DFT results

r2SCAN meta-GGA predicts that Ag6AuSn (#187) has a formation energy per atom of 0.0 eV per atom. r2SCAN meta-GGA predicts that MgPtZn4 (#216) has an average volume per atom of 14 Å^3/atom. r2SCAN meta-GGA predicts that NbZnGa2 (#119) has a Nb 4d contribution to N(EF) in states per eV per Nb atom of 0.82, a Zn 3d contribution to N(EF) in states per eV per Zn atom of 0.017, a Ga 4s contribution to N(EF) in states per eV per Ga atom of 0.012 and a Ga 4p contribution to N(EF) in states per eV per Ga atom of 0.15. HSE06 hybrid DFT gives Sr2TiMoO6 (#12) a calculated minimum vertical gap between the valence and conduction bands of 0.79 eV. r2SCAN meta-GGA gives PuCm2O6 (#164) a calculated electronic band gap Eg with SOC included of 0.00 eV. r²SCAN shifted to the HSE06 gap predicts that Na2TbHoS4 (P2/m) has a RI (λ = 589 nm, ⊥ ab plane) of 2.23, a refractive index along the b axis at 589 nm of 2.37 and a na(589 nm) of 2.37. r2SCAN meta-GGA predicts that Ni4Au2Si7 (C2/m) has a shortest Ni–Si bond length of 2.25 Å and a shortest Au–Si bond length of 2.53 Å. r2SCAN meta-GGA gives Sr3Mg7Ag4 (#12) an average Sr Bader charge of 1.30 e, an average Mg Bader charge of 0.94 e and an average Ag Bader charge of -2.63 e.